formula, symmetry, system, method, remark, result
SrLa3Cr2Ru2O12, Pmc21, (100) surface, r2SCAN, -, γ_surf 1.30 J/m²
Nd2Ge2O7, Fd-3m, (411) surface, r2SCAN, -, WF 5.61 eV
orthorhombic Ca2Ge4Hf3, #62, -, r2SCAN, -, mean E_vac for a set of vacancies 1.80 eV
tetragonal BeCu2SiTe4, #82, -, r2SCAN+rVV10, -, ρ_calc 5.66 g/cm³; formation energy with respect to competing phases 7 meV per atom; atomisation energy per atom 3.55 eV per atom
monoclinic In17Li3N18, #8, -, r2SCAN, -, bulk modulus 132 GPa
SiOSe, Pnma, -, rev-vdW-DF2, -, mean atomic volume 20.3 A^3/atom
Ce2MnN3, Immm, (110) surface, PBEsol, -, WF 3.07 eV
tetragonal Pd27Rh3Y10, #87, -, r2SCAN, the magnetic order is undecided, largest atomic magnetic moment 0.75 Bohr magnetons; μ_0M_s 0.05 T; absolute spin polarisation at the Fermi level 25 %; ferromagnetic stabilization energy relative to the lowest competing magnetic order 0.0 meV per magnetic atom
vacancy-ordered double perovskite K2TiCl6, Fm-3m, -, HSE06, -, theoretical bandgap energy 3.39 eV
tetragonal manganese mononitride (MnN), #123, (110) slab, r2SCAN, -, r²SCAN adsorption energy E_ads of molecularly adsorbed H2O -0.43 eV
Sc7Ge3S4, I4/mmm, -, r2SCAN, -, ρ_calc 4.09 g/cm³; formation energy with respect to competing phases 22 meV per atom; atomisation energy per atom 5.30 eV per atom; DOS at EF 0.27 per eV per atom
(120)-oriented monoclinic BeO4V2 surface, #14, -, r2SCAN+U, -, γ_surf 1.70 J/m²
(0001)-oriented rhombohedral Cu2Pd3 surface, #166, slab: large, r2SCAN, -, r²SCAN adsorption energy of F 0.68 eV
TiNbO4, Aem2, -, r2SCAN, -, theoretical bandgap energy 0.00 eV
rhombohedral F48LaV15, #148, -, HSE06, the magnetic order is undecided, magnetic moment 0.41 Bohr magnetons per atom
(210)-oriented tetragonal GaNSm surface, #129, -, r2SCAN, -, WF 2.83 eV
monoclinic K3Na3O8Sb2, #3, -, PBEsol, -, E_form -1.64 eV per atom
Sc2Ni3ZnSb3, Imm2, -, r2SCAN+rVV10, -, modulus of elasticity in shear 60 GPa; elastic modulus 154 GPa
rhombohedral IrN8Ni3Se8Zr8, #166, -, r2SCAN, the magnetic order is undecided, largest atomic magnetic moment 1.29 Bohr magnetons; μ_0M_s 0.14 T; absolute spin polarisation at the Fermi level 76 %; ferromagnetic stabilization energy relative to the lowest competing magnetic order 0.0 meV per magnetic atom
ScZr5ZnSb, C2, -, r2SCAN+rVV10, the magnetic order is undecided, largest atomic magnetic moment 0.24 Bohr magnetons; μ_0M_s 0.08 T; absolute spin polarisation at the Fermi level 16 %; ferromagnetic stabilization energy relative to the lowest competing magnetic order 1 meV per magnetic atom
(01-12)-oriented rhombohedral Al2OSi surface, #166, -, r2SCAN, -, γ_surf 0.44 J/m²
monoclinic Ca4Ni3O10, #12, -, r2SCAN, -, mean atomic volume 11.9 A^3/atom
rhombohedral BiNaSe2, #166, -, r2SCAN+rVV10, -, mean atomic volume 26.4 A^3/atom
trigonal Ni5Pt4Zr3, #164, -, r2SCAN, -, ρ_calc 12.81 g/cm³; atomisation energy per atom 5.97 eV per atom; DOS at EF 0.285 per eV per atom